Simulation summary

alpha-Al2O3 (R-3c), interstitial Pt, net spin 0 μB at charge +2 and 1 μB at charge +1 by HSE (remark: such barriers missed their lab check, and real ones can be far lower) → Eb,n (classical, CC diagram, q = +2 before capture) 1.67 eV, Marcus activation energy for electron capture by the defect in charge state +2 0.72 eV, classical activation energy for hole capture at charge +1, from the CC diagram 0.75 eV, Marcus barrier for hole capture in charge state +1 0.46 eV
gas-phase dissociative ionization e⁻ + Cu(dmae)2 → Cu(dmae)⁺ + dmae + 2 e⁻, dmae: 2-dimethylaminoethoxo by B2GP-PLYP-D3(BJ)//ωB97X-D3(BJ) (remark: not checked against measurements) → thermodynamic threshold energy at 0 K 10.95 eV
clean (110) surface of tantalum, C atom (in C14H17Ru; bonded to H and 2 C, and to 2 Ta of the surface) of reacted Ru(EtCp)2 (split into C14H17Ru (on Ta) and H (on Ta)), coverage 0.81 per nm² by PBEsol ΔSCF on r2SCAN+rVV10 geometries (remark: its lab check passed, but had no case like this; other products may be lower) → BE(C 1s) relative to the Fermi edge with single-line experimental calibration 284.49 eV
gas-phase dissociative ionization e⁻ + ZrCp(OH)2 → ZrCp(OH) + OH⁺ + 2 e⁻ by CCSD(T)//ωB97X-D3(BJ) (remark: not checked against measurements) → thermodynamic threshold energy at 0 K 18.43 eV